Calculated properties

Within r2SCAN+rVV10//rev-vdW-DF2, the reaction O2* → 2 O* on Si-terminated Mo3Si(110) precovered with 17.0 O per nm² (in-plane cell area 1.35 nm²) (remark: the same calculation in rev-vdW-DF2 missed its lab check on clean surfaces' barriers; the layer has a lower arrangement that the search missed; the surface itself rearranges; counts from the reactant's rearranged layer; the search may have missed a lower arrangement of the layer; may include a further rebuilding of the surface; the clean surface's value is doubtful) is found to have a transition-state destabilisation relative to the clean surface, both energies referenced to the gas (positive = less stable) of -0.43 eV.

boron-assisted abstraction RhCl(CO)₂* + B* → Rh(CO)₂* + BCl* on Rh(211) precovered with 10.3 B per nm² (in-plane cell area 1.07 nm²) was studied in r2SCAN+rVV10//rev-vdW-DF2 (remark: the same calculation in rev-vdW-DF2 missed its lab check on clean surfaces' barriers; the surface itself rearranges; the clean surface was searched harder than the layer; the slab's lower magnetic state isn't used), where its transition-state destabilisation relative to the clean surface, both energies referenced to the gas (positive = less stable) equals 1.08 eV.

the reaction IrH(CO)4* → Ir(CO)4* + H* on Ir(111) precovered with 5.8 CO per nm² (1.03 nm² cell) was studied in rev-vdW-DF2 (remark: this method missed its lab check on clean surfaces' barriers; the layer rearranges into a higher form than its reference, and a lower one may exist; only an estimate, as no saddle converged; the clean surface's value is doubtful), where its transition-state destabilisation relative to the clean surface, both energies referenced to the gas (positive = less stable) equals 1.03 eV.

the reaction AlH(CH₃)₂* → AlH(CH₃)* + CH₃* on Al-terminated θ-CuAl₂(001) precovered with 2.2 hfac per nm² (1.83 nm² cell, hfac: hexafluoroacetylacetonate) was studied in r2SCAN+rVV10//rev-vdW-DF2 (remark: the same calculation in rev-vdW-DF2 missed its lab check on clean surfaces' barriers; counts from the reactant's rearranged layer; the search may have missed a lower arrangement of the layer; the clean surface's cell may differ in width), where its transition-state destabilisation relative to the clean surface, both energies referenced to the gas (positive = less stable) equals 0.16 eV.

the reaction MoCp2Cl2* → MoCpCl2* + (Cp)* on Mo(110) precovered with 3.4 C2H5 per nm² (in-plane cell area 1.75 nm²) was studied in r2SCAN+rVV10//rev-vdW-DF2 (remark: the same calculation in rev-vdW-DF2 missed its lab check on clean surfaces' barriers; the clean surface's value is doubtful; the clean surface was searched harder than the layer; only an estimate, as no saddle converged), where its transition-state destabilisation relative to the clean surface, both energies referenced to the gas (positive = less stable) equals 1.43 eV.

NbF₅(ads) → NbF₄(ads) + F(ads) on NbSi₂(101̄2) (Si termination, Cl precoverage 7.8 nm⁻²) (in-plane cell area 1.53 nm²) was studied in RPBE//rev-vdW-DF2 (remark: the layer has a lower arrangement that the search missed; the surface itself rearranges; counts from the reactant's rearranged layer; it binds differently on the clean surface), where its transition-state destabilisation relative to the clean surface, both energies referenced to the gas (positive = less stable) equals 0.63 eV.

Within r2SCAN+rVV10//rev-vdW-DF2, Ru(cymene)(chd)(a) → Ru(cyclo[C(CH(CH₂)(CH₃))CHCHC(CH₃)CHCH])(chd)(a) + H(a) on the Ru(101̄5) facet precovered by CO at 5.9 per nm² (1.69 nm² cell, chd: 1,3-cyclohexadiene, cymene: p-cymene) (remark: the same calculation in rev-vdW-DF2 missed its lab check on clean surfaces' barriers) is found to have a transition-state destabilisation relative to the clean surface, both energies referenced to the gas (positive = less stable) of 1.23 eV.

Within rev-vdW-DF2, the Si₂Cl₆* → 2 SiCl₃* reaction on the silicon-terminated (111) surface of the C54 polymorph of TiSi₂ carrying 8.8 CH₃ nm⁻² (in-plane cell area 1.36 nm²) (remark: this method missed its lab check on clean surfaces' barriers; the surface itself rearranges; the layer rearranges into a higher form than its reference, and a lower one may exist; may include a further rebuilding of the surface; only an estimate, as no saddle converged; the clean surface's value is doubtful) is found to have a transition-state destabilisation relative to the clean surface, both energies referenced to the gas (positive = less stable) of 3.58 eV.

Within RPBE//rev-vdW-DF2, the splitting of Co(CH₂CHCH₂)(CO)₃* into Co(CH₂CHCH₂)(CO)₂* and CO* on the silicon-terminated (111) face of CoSi₂ already carrying 6.1 adsorbed cobalt atoms per square nanometer (in-plane cell area 1.49 nm²) (remark: the barrier may be far too high, as the path may not begin at the reactant's lowest pose; it binds differently on the clean surface) is found to have a transition-state destabilisation relative to the clean surface, both energies referenced to the gas (positive = less stable) of -1.56 eV.

the reaction Co(acac)3* → Co(CH3C(O)CHC(CH2)O)(acac)2* + H* on Co/Si-terminated CoSi(100) precovered with 5.1 Cl per nm² (1.56 nm² cell, acac: acetylacetonate) was studied in optB88-vdW//rev-vdW-DF2 (remark: the same calculation in rev-vdW-DF2 missed its lab check on clean surfaces' barriers; it binds differently on the clean surface), where its transition-state destabilisation relative to the clean surface, both energies referenced to the gas (positive = less stable) equals 2.31 eV.

Within RPBE//rev-vdW-DF2, the reaction CHCCH* → CHC* + CH* on Ni/Si-terminated NiSi(111) precovered with 13.0 O per nm² (in-plane cell area 1.16 nm²) (remark: the layer has a lower arrangement that the search missed; the barrier may be too high, as the path starts above the reactants' lowest state; the surface itself rearranges; counts from the reactant's rearranged layer; the top may be too high, as its layer is in a higher form than the reactant's; may include a further rebuilding of the surface) is found to have a transition-state destabilisation relative to the clean surface, both energies referenced to the gas (positive = less stable) of 0.69 eV.

the reaction Mo((CH3)3CN)2(N(CH3)2)2* → Mo((CH3)3CN)2(CH3NCH2)(N(CH3)2)* + H* on Si-terminated tetragonal MoSi2(112) precovered with 19.4 Mo per nm² (in-plane cell area 1.65 nm²) was studied in rev-vdW-DF2 (remark: this method missed its lab check on clean surfaces' barriers; the clean surface was searched harder than the layer; only an estimate, as no saddle converged), where its transition-state destabilisation relative to the clean surface, both energies referenced to the gas (positive = less stable) equals -4.07 eV.

the reaction RuCp2* → Ru(Cp)* + (Cp)* on Al-terminated RuAl(100) precovered with 14.9 Al per nm² (in-plane cell area 1.61 nm²) was studied in r2SCAN+rVV10//rev-vdW-DF2 (remark: the same calculation in rev-vdW-DF2 missed its lab check on clean surfaces' barriers; the layer is metastable; DFT didn't follow the whole path; it binds differently on the clean surface; the clean surface's value is doubtful), where its transition-state destabilisation relative to the clean surface, both energies referenced to the gas (positive = less stable) equals -2.04 eV.

the reaction Rh(CH2CHCH2)(CO)2* → Rh(CO)2* + CH2CHCH2* on Al/Rh-terminated RhAl(110) precovered with 15.8 Rh per nm² (1.01 nm² cell) was studied in rev-vdW-DF2 (remark: this method missed its lab check on clean surfaces' barriers; the saddle is mainly another motion than the bond's breaking; it binds differently on the clean surface), where its transition-state destabilisation relative to the clean surface, both energies referenced to the gas (positive = less stable) equals 0.02 eV.

the reaction TiI4* + Al* → TiI3* + AlI* on Al-terminated γ-TiAl(110) precovered with 17.5 Al per nm² (in-plane cell area 1.37 nm²) was studied in RPBE//rev-vdW-DF2 (remark: it binds differently on the clean surface; the clean surface's value is doubtful), where its transition-state destabilisation relative to the clean surface, both energies referenced to the gas (positive = less stable) equals -0.50 eV.

the reaction SiH₂I₂* → SiH₂I* + I* on Ru/Si-terminated CsCl-type RuSi(110) precovered with 14.4 Si per nm² (in-plane cell area 0.97 nm²) was studied in r2SCAN+rVV10//rev-vdW-DF2 (remark: the same calculation in rev-vdW-DF2 missed its lab check on clean surfaces' barriers; it binds differently on the clean surface; the clean surface's value is doubtful), where its transition-state destabilisation relative to the clean surface, both energies referenced to the gas (positive = less stable) equals 2.12 eV.